DFT results

Task: estimate the transition-state theory on r²SCAN+rVV10 result for dicarbonyl(methylcyclopentadienyl)(nitrosyl)molybdenum adsorbed on W(110) (clean surface) (1.13 nm² surface unit cell) (remark: the adsorbed molecule has a nearly broken bond).
Answer: k_B T² d ln k_des/dT for molecular desorption at 250 °C 7.10 eV, log10 of the prefactor of molecular desorption in s⁻¹ at 250 °C 21.7, log10(k_des/s⁻¹) for molecular desorption at 150 °C -62.9, log10(k_des/s⁻¹) for molecular desorption at 250 °C -46.7, log10(k_des/s⁻¹) for molecular desorption at 350 °C -35.7 and log10(k_des/s⁻¹) for molecular desorption at 450 °C -27.8

Task: estimate the transition-state theory on HSE06-D3(BJ)//r²SCAN+rVV10 result for MoCl5 adsorbed on a full inhibitor layer of 1,2,4-triazole (bound by triazole + NH2* → C2H2N3* + NH3; 3.4 per nm²), less one molecule per cell, on amorphous Si3N4 film surface with NH2 and NH site densities of 4.3 and 4.3 nm⁻², respectively (1.16 nm² surface unit cell) (remark: not checked against measurements; one patch of a glass that a learned potential made; the slab has a lower form; with estimated vibrations).
Answer: k_B T² d ln k_des/dT for molecular desorption at 400 °C 1.67 eV, log10(k_des/s⁻¹) for molecular desorption at 250 °C 2.1, log10(k_des/s⁻¹) for molecular desorption at 400 °C 5.7 and log10(k_des/s⁻¹) for molecular desorption at 550 °C 7.9

Q: What does transition-state theory on rev-vdW-DF2//r²SCAN+rVV10 give for HfCl4 adsorbed on a full inhibitor layer of pyridine (bound by pyridine + H* → C5H6N*; 1.4 per nm²) on amorphous TiO2 surface bearing 4.1 OH groups per nm² (1.46 nm² surface unit cell) (remark: not checked against measurements; one patch of a glass that a learned potential made; the reference layer relaxed to a lower form; with estimated vibrations)?
A: The k_B T² d ln k_des/dT for molecular desorption at 250 °C is 1.31 eV, the log10(k_des/s⁻¹) for molecular desorption at 150 °C is 2.2, the log10(k_des/s⁻¹) for molecular desorption at 250 °C is 5.2 and the log10(k_des/s⁻¹) for molecular desorption at 350 °C is 7.2.

Q: What does transition-state theory on r²SCAN+rVV10 give for W(CO)6 adsorbed on a full inhibitor layer of (dimethylamino)trimethylsilane (bound by SiMe3(NMe2) + H* → SiC3H9* + C2H7N; 2.7 per nm²) on amorphous Al2O3 with 7.2 OH per nm² (1.11 nm² cell) (remark: not checked against measurements; one patch of a glass that a learned potential made; the slab has a lower form; with estimated vibrations)?
A: The k_B T² d ln k_des/dT for molecular desorption at 250 °C is 0.52 eV, the log10 of the prefactor of molecular desorption in s⁻¹ at 250 °C is 16.5, the log10(k_des/s⁻¹) for molecular desorption at 150 °C is 10.3, the log10(k_des/s⁻¹) for molecular desorption at 250 °C is 11.5 and the log10(k_des/s⁻¹) for molecular desorption at 350 °C is 12.3.